{"compound": "BaZn₂O₃", "space_group": "Immm, No. 71", "system": "gap: HSE06, wavelength: 589, thickness: 500", "method": "r2SCAN with independent particles and HSE06's gap, at long wavelengths", "zero-frequency IPA refractive index n(0)": 2.00, "long-wavelength birefringence in the independent-particle approximation": 0.011}
{"compound": "BiAlTe", "space_group": "Pnma, No. 62", "system": "gap: HSE06, wavelength: 589, thickness: 500", "method": "r2SCAN+rVV10 with independent particles and HSE06's gap, at long wavelengths", "zero-frequency IPA refractive index n(0)": 3.42, "long-wavelength birefringence in the independent-particle approximation": 0.240}